compound; symmetry; case; functional; remark; result
a-InGaZnO4 at a low density of 4.75 g/cm³; -; "In atom (with a share of the trapped electrons; neighbours O at 2.21, 2.24 and 2.26 Å; nearest metal Zn at 2.76 Å; 3.15 Å from the defect) at interstitial H (charge -1; as a hydroxyl; nearest metals In at 2.6 Å, Zn at 2.7 Å, In at 2.7 Å, Ga at 3.0 Å and Ga at 3.1 Å)"; LAK ΔSCF on r²SCAN geometries; "not checked against measurements; a learned potential made the glass; metals trap two of the electrons, and in HSE06 such forms are almost never as stable as charge +1; without the cell's charged background, about 0.2 eV higher per unit of positive charge"; In 3d chemical shift in binding energy, referenced to the average of all In sites in the defect-free film 0.08 eV
bixbyite indium oxide; Ia-3; oxygen-site arsenic (AsO), charge +1, atom: In with 4 O at 2.08 to 2.18 Å and 1 As at 2.40 Å, 2.4 Å from the defect; PBEsol ΔSCF on r²SCAN geometries; such values missed their lab check, which had only other elements; "In 3d XPS chemical shift vs. the equivalent site in the defect-free crystal 0.34 eV; In 3d BE shift referenced to the mean over In sites in the pristine host 0.35 eV"